First-principles data

crystal  space group  method  result
Ho5Au2Bi intermetallic  No. 140  r²SCAN  ρλ along the worst axis 30.5 ×10⁻¹⁶ Ω m²
Ba3O16P4Sc2  No. 14  r2SCAN shifted to the HSE06 gap  RI at 589 nm (along b) 1.70; 589 nm refractive index along an indicatrix axis inclined at 3° to a 1.70; index of refraction at 589 nm almost perpendicular to the ab-plane 1.72
Ta4MoOSe9  R3m  r2SCAN+rVV10  magnitude of the spin contribution to the tantalum magnetic moment in the presence of SOC 0.26 Bohr magnetons; total ms (with SOC) 1.09 μB per formula unit
VFePd6  P4/mmm  r²SCAN  width of the photon-energy range with hyperbolic dispersion 0.00 eV; average interband dielectric loss factor ε″ over the 800–2500 nm band 58
CdPaBr6 (cadmium protactinium bromide)  No. 12  r2SCAN+rVV10  NN Cd–Br separation 2.75 Å; NN Pa–Br separation 2.77 Å
LaRh6In5 intermetallic  No. 65  r²SCAN  per-atom electron population of the occupied La(5d) states 2.3; DOS-weighted average of E − EF over occupied La 5d states -3.18 eV; per-atom electron population of the occupied La(4f) states 0.3; DOS-weighted average of E − EF over occupied La 4f states -2.28 eV; per-atom electron population of the occupied Rh(4d) states 8.5; DOS-weighted average of E − EF over occupied Rh 4d states -2.39 eV
bobierrite (Mg3(PO4)2·8H2O)  -  r2SCAN+rVV10  electron effective mass m* 0.55 m_0
Zr4Cu3Zn  P4/mmm  r²SCAN  intraband plasma frequency 3.15 eV; RMS Fermi velocity 3.52 ×10⁵ m/s; figure of merit ρ0λ 19.1 ×10⁻¹⁶ Ω m²; lowest free-carrier plasma energy 3.10 eV; maximum plasma frequency 3.23 eV; ρλ along the most favorable axis 18.2 ×10⁻¹⁶ Ω m²
Pr2Co2Al intermetallic  No. 15  r²SCAN  E_form -0.12 eV atom⁻¹
TlPuTiCl6 (thallium plutonium titanium chloride)  No. 15  r2SCAN+U+rVV10  on-site magnetic moment m_Pu 4.79 Bohr magnetons; on-site magnetic moment m_Ti 1.49 Bohr magnetons
B6InMnO18Sr6  No. 2  r2SCAN+U  per-atom electron population of the occupied Mn(3d) states 4.9; DOS-weighted average of E − E_VBM over occupied Mn 3d states -3.87 eV; per-atom electron population of the occupied In(5s) states 0.5; DOS-weighted average of E − E_VBM over occupied In 5s states -6.31 eV; per-atom electron population of the occupied In(5p) states 0.7; DOS-weighted average of E − E_VBM over occupied In 5p states -4.88 eV
Hf2MoB6 (hafnium molybdenum boride)  No. 191  r²SCAN  Hf-5d N(EF) per eV per Hf atom 0.38; Mo-4d N(EF) per eV per Mo atom 1.14; B-2p N(EF) per eV per B atom 0.094
GaCr5S8  Cm  r²SCAN  absolute difference between majority- and minority-spin VBM energies 0.04 eV; fully spin-polarised energy range at the bottom of the conduction band 0.01 eV
MoS2 (molybdenum sulfide)  No. 194  r2SCAN + spin-orbit coupling  SOC-induced valence-band spin splitting 0.00 meV; valence-band linear Rashba/Dresselhaus spin-splitting coefficient 0.00 eV Å; conduction band spin-splitting energy 0.00 meV; spin-splitting strength α in the conduction band 0.00 eV Å
Fe3Ni2 intermetallic  No. 53  r²SCAN  average Bader charge of Fe 0.19 e; average Bader charge of Ni -0.28 e
B36CMg3Si9  No. 160  r²SCAN  Pugh's ratio B/G 1.32; speed of sound (longitudinal) 11.6 km/s; speed of sound (transverse waves) 7.14 km/s; average sound speed v_avg 7.88 km/s; Debye temperature 1096 K; minimum lattice thermal conductivity κ_min 3.1 W/(m K)
BaPtIn2 intermetallic  No. 63  r²SCAN  magnitude of the In quadrupole coupling constant 170 MHz; max. NQR freq. (In) 28.3 MHz
MoP (molybdenum phosphide)  No. 109  r²SCAN  Mo-4d N(EF) per eV per Mo atom 1.04; P-3p N(EF) per eV per P atom 0.093
CsO7P2Yb  No. 14  r²SCAN  average Bader charge of Cs 0.91 e; average Bader charge of Yb 2.30 e; average Bader charge of P 3.88 e; average Bader charge of O -1.57 e
Ba3SrCa2S6  C2/m  r2SCAN+rVV10  Pugh's ratio B/G 1.66; speed of sound (longitudinal) 4.99 km/s; speed of sound (transverse waves) 2.88 km/s; average sound speed v_avg 3.20 km/s; Debye temperature 313 K; minimum lattice thermal conductivity κ_min 0.64 W/(m K)
Nb3AuC (niobium gold carbide)  No. 63  r²SCAN  DOS at the Fermi level (SOC included) 0.68 per eV per atom
C8H26Br6O4S4Te  No. 2  r2SCAN+rVV10  per-atom electron population of the occupied C(2p) states 3.4; DOS-weighted average of E − E_VBM over occupied C 2p states -5.24 eV; per-atom electron population of the occupied H(1s) states 0.6; DOS-weighted average of E − E_VBM over occupied H 1s states -5.53 eV; per-atom electron population of the occupied O(2p) states 4.8; DOS-weighted average of E − E_VBM over occupied O 2p states -3.94 eV
LiAgHfCl6 (lithium silver hafnium chloride)  No. 163  r²SCAN  energy above hull (E_hull) 0.0 meV/atom; cohesive energy per atom 3.87 eV atom⁻¹; theoretical density 3.97 g/cm^3; formation enthalpy with spin-orbit coupling -1.799 eV atom⁻¹
Br2CdS3Sb2  No. 12  r2SCAN+rVV10  intralayer electron effective mass 0.29 m_0; me* (DOS) 0.93 m_0; CB effective density of states at 300 K 2.2e+19 cm⁻³; energy separation to the next conduction band 0.30 eV; hole mass 2.2 m_0; in-plane hole mass 1.7 m_0